| Compound | Space group | Case | Functional | Remark | Result |
|---|---|---|---|---|---|
| O vacancy near the interface of amorphous Al₂O₃ on monolayer MoS₂ | - | 3-coordinated site (all Al) in amorphous Al₂O₃, 6.2 Å away from interface 1 | HISS | one site in one model; shallow levels aren't counted; a nearby site is lower; a lower state of another sort isn't counted; includes a wider rearrangement of the stack; a lower structure may be missing | stable net charge for a Fermi energy anywhere between the band edges of the MoS₂ monolayer 2 e |
| monoclinic zirconium(IV) oxide | P2₁/c | complex formed by a Nb-on-Zr substitution and a Sr-on-Zr substitution, most stable configuration of each charge state | r2SCAN | the pair may not be bound; not checked against measurements | relaxation volume in charge state -3 with the Fermi level at the valence band maximum 17.1 Å3; charge-state -3 relaxation volume, Fermi level pinned to the conduction band edge 16.8 Å3 |